Simulation summary

[r2SCAN+U] Mo2 O13 P3 (Cc): hydrostatic pressure coefficient of the energy gap = -24.6 meV/GPa, theoretical derivative of the band gap with respect to ln V = 0.49 eV, theoretical derivative of the smallest direct gap with respect to ln V = 0.58 eV, log-log slope of magnetic moment versus volume = 0.18, bulk modulus = 19.8 GPa
[r2SCAN+rVV10] Rb3Sr2USe6 (C2/m): formation energy from the elements = -1.81 eV/atom
[r2SCAN] In1 Mg2 (Pnma): imaginary dielectric function ε2 (interband only) at 3 eV = 5.7, imaginary dielectric function ε2 (interband only) at 5 eV = 1.0
[r2SCAN] LaFeGeN (P4/nmm): electronic density of states at the Fermi level N(EF) = 0.33 per eV per atom
[r2SCAN] Pr3Si2 (P4/mbm): imaginary dielectric function ε2 (interband only) at 0.5 eV = 44, imaginary dielectric function ε2 (interband only) at 0.75 eV = 40, imaginary dielectric function ε2 (interband only) at 1 eV = 36, imaginary dielectric function ε2 (interband only) at 1.25 eV = 27, imaginary dielectric function ε2 (interband only) at 1.5 eV = 19, imaginary dielectric function ε2 (interband only) at 2 eV = 15
[r2SCAN shifted to the HSE06 gap] As2 K1 O8 Pa1 (P3̄m1): ordinary refractive index at 589 nm = 1.71, real part of the refractive index for E ∥ c at 589 nm = 1.79
[r2SCAN] SrMg3In9 (C2/m): average Bader volume of Sr = 22.5 Å3, average Bader volume of Mg = 8.0 Å3, average Bader volume of In = 32.1 Å3
[r2SCAN] Zr5Ga2Sb2 (Cmce): number of electrons in occupied 4d states per Zr atom = 3.1, centre of gravity of the occupied Zr 4d states with respect to the Fermi energy = -1.77 eV, number of electrons in occupied 4s states per Ga atom = 1.1, centre of gravity of the occupied Ga 4s states with respect to the Fermi energy = -6.63 eV, number of electrons in occupied 4p states per Ga atom = 2.5, centre of gravity of the occupied Ga 4p states with respect to the Fermi energy = -2.15 eV
[r2SCAN] Al6 Dy2 Pt1 Si4 (R3̄m) (remark: 4f levels left out): theoretical Eg (with SOC) = 0.00 eV
[r2SCAN] Co1 Nb1 Ti1 (Cmcm): electronic density of states at the Fermi level N(EF) = 0.46 per eV per atom
[r2SCAN] Rh2PtCu (R3m): worst-axis resistivity scaling figure of merit ρ0 × λ = 7.77 ×10⁻¹⁶ Ω m²
[HSE06] TlNiInF6 (P312): theoretical E_gap = 5.09 eV
[r2SCAN] Mg4PdPt2 (R-3m): average Bader volume of Mg = 6.1 Å3, average Bader volume of Pd = 22.6 Å3, average Bader volume of Pt = 37.6 Å3
[r2SCAN+U] Ba1 La1 O6 Ti2 (P4/mmm): real part ε1 of the complex permittivity for 633 nm light = 3.2, imaginary permittivity ε″ at 633 nm = 0.55
[r2SCAN+rVV10] Te3 Zr2 (P2₁/m): stiffness coefficient c46 = 8.7 GPa
[r2SCAN] Ag1 Au1 Sc3 (Cmcm): log-log slope of magnetic moment versus volume = -0.53, bulk modulus = 86.1 GPa
[r2SCAN shifted to the HSE06 gap] Sr5B4TeO14 (P4/mnc): direct-transition absorption onset at α = 1 × 10⁴ cm⁻¹ = 5.21 eV, theoretical absorption onset relative to the band gap = 0.52 eV, direct-transition absorption onset at α = 10 × 10⁴ cm⁻¹ = 6.18 eV, coefficient of direct absorption for 589 nm light = 0.00 per μm, ideal solar cell efficiency for a 0.5 μm thick absorber with direct absorption only = 0.0 %
[r2SCAN+rVV10] Cs1 Pd2 Te3 (P3̄m1): formation energy from the elements = -0.63 eV/atom
[r2SCAN] B4 Hf1 Mg1 (P6/mmm): dNN(B–B) = 1.80 angstrom, shortest Hf–B bond length = 2.49 angstrom, shortest Mg–B bond length = 2.53 angstrom
[r2SCAN+rVV10] Cs2 Li2 Te4 V1 (C222): theoretical VBM-to-CBM gap of the insulating spin channel = 1.61 eV
[r2SCAN] F7 Hf1 K1 Pd1 (Pnna): average Bader volume of K = 19.6 Å3, average Bader volume of Pd = 14.9 Å3, average Bader volume of Hf = 9.5 Å3, average Bader volume of F = 14.2 Å3
[r2SCAN+U] Cr1 Fe4 La1 O15 Sr4 (Cm): bulk modulus = 155 GPa
[HSE06] K₂CoF₄ (potassium tetrafluorocobaltate(II)) (C2/m): theoretical Eg^dir = 5.07 eV
[r2SCAN] Mn1 Nb1 Ru1 Ta1 (P4mm): worst-axis resistivity scaling figure of merit ρ0 × λ = 25.1 ×10⁻¹⁶ Ω m²